First-principles data

Within optB88-vdW//r2SCAN+rVV10, the reaction Mo(CO)6 → Mo(CO)5* + CO* at a full inhibitor layer of butylphosphonic acid (bound by BuPO3H2 → PC4H10O3* + ½ H2; 5.4 per nm²), less one molecule per cell, on clean W(110) (1.48 nm² surface unit cell) (remark: not checked against measurements; other bonds change too; the inhibitors move aside, over an unknown barrier; the reference layer relaxed to a lower form) is found to have a reaction energy from the separated reactants to the adsorbed products of -0.25 eV.

Within rev-vdW-DF2, the reaction N2H4* → 2 NH2* on Ir(111) (remark: not checked against measurements) is found to have a ΔE of reaction with adsorbates at infinite separation of -1.17 eV.

CHOH_ads → COH_ads + H_ads on silicon-terminated Mo3Si(110) was studied in RPBE//rev-vdW-DF2 (remark: not checked against measurements), where its ΔE of reaction with adsorbates at infinite separation equals 0.42 eV.

Within rev-vdW-DF2, the reaction ZnCl2* → ZnCl* + Cl* on Ni(111) (remark: this method puts whole depositions too far uphill) is found to have a ΔE of reaction with adsorbates at infinite separation of -0.47 eV.

The reaction Cl* + H* → HCl(g) (recombinative desorption) at the two atoms of one dimer (Si-Cl and Si-H) on Si(001) 2×1 surface, H-terminated away from the reaction site, with one Sn atom immediately beneath the site (surface cell area 2.36 nm²) was studied in RPBE//r2SCAN+rVV10 (remark: not checked against measurements), where its reaction energy to the separated products equals 2.39 eV.

The reaction O-SiMe3* + OH → O-SiMe2(OH)* + Me (ligand's substitution by a radical; following O-H* + SiMe3(NMe2) → O-SiMe3* + HNMe2; the grafted Si is bonded to one O of the surface) on α-cristobalite SiO2(101) with 4.9 single silanols per nm² (1.63 nm² cell) was studied in ωB97M-V//r2SCAN+rVV10 with a CCSD(T) cluster correction (remark: not checked against measurements; other bonds change too), where its E(separated products) − E(separated reactants) equals -1.75 eV, its reaction energy ΔE, separated reactants → adsorbed products (before desorption) equals -2.00 eV and its ΔE_des of the gaseous product equals 0.24 eV.

The reaction O-H* + Si(nPr)(OMe)3 → O-Si(nPr)(OMe)2* + MeOH (Si(nPr)(OMe)3 = trimethoxy(propyl)silane) on TiN(111) terminated by a full O overlayer where the next N plane would sit, with one H per three O (0.93 nm² surface unit cell) was studied in rev-vdW-DF2//r2SCAN+rVV10 (remark: not checked against measurements), where its reaction energy from the separated reactants to the adsorbed products equals -1.25 eV, its E(separated products) − E(separated reactants) equals -0.69 eV and its gaseous product desorption energy equals 0.57 eV.

Within ωB97M-V//r2SCAN+rVV10, the reaction Si-H* + Hf(NMe2)4 → Si-NMe2* + HfH(NMe2)3 (Hf(NMe2)4 = tetrakis(dimethylamido)hafnium) on (2×1)-reconstructed Si0.5Ge0.5(100) with each dimer atom capped by one H (1.22 nm² surface unit cell) (remark: not checked against measurements; one random arrangement of the alloy) is found to have an E(separated products) − E(separated reactants) of 0.28 eV.